DFT results

amorphous SiO2 with 4.1 OH per nm², tricarbonyl(1,3-cyclohexadiene)ruthenium adsorbed on a full inhibitor layer of bis(dimethylamino)dimethylsilane (bound by SiMe2(NMe2)2 + H* → SiC4H12N* + C2H7N; 2.1 per nm²), 1.45 nm² cell, gas at 10 Pa
functional: transition-state theory on HSE06-D3(BJ)//r2SCAN+rVV10
remark: not checked against measurements; one patch of a glass that a learned potential made; the slab has a lower form; with estimated vibrations
common logarithm of the fraction of sites occupied by the intact molecule at equilibrium at 250 °C, disregarding reactions: -7.4

AlAs, V(As)-V(Al) pair, charge -2, atom: Al with 3 As at 2.48 to 2.50 Å, 2.2 Å from the defect
functional: r²SCAN
remark: the vacancy's electrons may be shared out unevenly
QTAIM atomic charge of Al in the ground state: 1.47 e
change in Al Bader charge relative to the perfect crystal: -0.52 e

aqueous-phase [Cr(H2O)6]2+, octahedron, 2S+1 = 5
functional: ωB97M-V/SMD//B3LYP-D4 with 12 explicit outer waters
average combined charge of the outer solvating waters in the intrinsic atomic orbital scheme: 0.55 e

reaction Ti(N(CH3)2)* + H* → Ti* + HN(CH3)2* on Al-terminated Al3Ti(110)
functional: rev-vdW-DF2
remark: this method missed its lab check; the program warned about an electronic state; a lower minimum lies just before the saddle
energy barrier measured from the isolated adsorbed reactants: 1.44 eV

monoclinic HfO2 (space group No. 14), V(O)-V(O) pair, ground-state structure at each charge state q
functional: HSE06
remark: not checked against measurements
formation energy change ΔE_form of the defect in charge state 0 for a -1.5% hydrostatic change in cell volume: -50 meV
formation energy change ΔE_form of the defect in charge state 0 for a +1.5% hydrostatic change in cell volume: 32 meV
change in defect formation energy at -2% biaxial strain in the (001) plane for charge state 0: -71 meV
change in defect formation energy at +2% biaxial strain in the (001) plane for charge state 0: -59 meV
formation energy relative to the unstrained crystal at -1% strain under [100] uniaxial stress, defect charge 0: -7 meV
formation energy relative to the unstrained crystal at +1% strain under [100] uniaxial stress, defect charge 0: 0 meV

reaction CH3NC(CH3)NCH* + O* → CH3NC(CH3)NC* + OH* on the Ru(0001) surface
functional: optB88-vdW//rev-vdW-DF2
remark: the same calculation in rev-vdW-DF2 missed its lab check
energy barrier measured from the isolated adsorbed reactants: 1.81 eV

reaction Rh(CH2CHCHCH2)(Cp)* + H* → Rh(CH2CHCHCH2)* + CpH* on Rh(211)
functional: optB88-vdW//rev-vdW-DF2
remark: the same calculation in rev-vdW-DF2 missed its lab check; the path may rise further; only an estimate, as no saddle converged
energy barrier measured from the isolated adsorbed reactants: 2.08 eV

amorphous Al2O3 with 7.2 OH/nm², reaction C2H5S* → C2H4 + S* + H* at a full inhibitor layer of ethanethiol (bound by EtSH + OH* → C2H5S* + H2O; 4.5 per nm²), cell footprint 1.11 nm²
functional: optB88-vdW//r2SCAN+rVV10
remark: r2SCAN+rVV10 missed its lab check on layers' densities and losses; one patch of a glass that a learned potential made; the slab has a lower form
energy barrier to reaction: 2.26 eV
E_rxn, adsorbed final state: 1.87 eV
reaction energy to the separated products: 2.06 eV
product desorption energy: 0.19 eV

low-density a-InGaZnO4 model with ρ = 5.53 g·cm⁻³, Zn atom (bonded to 4 O; 3.71 Å from the defect) at an O vacancy (charge 0; the missing O was bonded to 2 In and 1 Zn; nearest metals In at 1.6 Å, In at 1.9 Å, Zn at 3.4 Å, Zn at 3.4 Å and Zn at 3.5 Å)
functional: LAK on r2SCAN geometries
remark: such values missed their lab check; a learned potential made the glass; the sign means little, as η is near 1
C_Q (e²qQ/h) of ⁶⁷Zn: -17.3 MHz

hexagonal Co (space group No. 194), randomly distributed C interstitials, 12.0 per 100 host sites, ferromagnetic initial configuration, static lattice, directionally averaged, two-current model
functional: r2SCAN + Kubo-Greenwood on PBEsol geometries
remark: not checked against measurements; spin mixing could raise it; functionals differ widely on it; this functional tends to overestimate metals' moments
residual (zero-temperature) resistivity: 66.7 μΩ cm
specific residual resistivity of the defects ρ0/c: 5.6 μΩ cm per % of sites

gas-phase dissociative electron attachment e⁻ + Ge(dmamp)2 → Ge(dmamp) + dmamp⁻, dmamp: 1-dimethylamino-2-methyl-2-propoxo
functional: ωB97M-V//ωB97X-D3(BJ)
remark: not checked against measurements
Eth (thermochemical, 0 K): 2.26 eV

beta-Si3N4, Si(N)-Mg(Si) pair, charge +1, Cs symmetry, atom: the defect's Si, with 3 N as neighbours
functional: r²SCAN
maximum eigenvalue of the atom's 3×3 on-site Hessian block (all other atoms frozen): 18.4 eV/Å²
on-site force constant along the intermediate principal axis (all other atoms fixed): 14.8 eV/Å²
on-site IFC (softest axis, other atoms fixed): 6.71 eV/Å²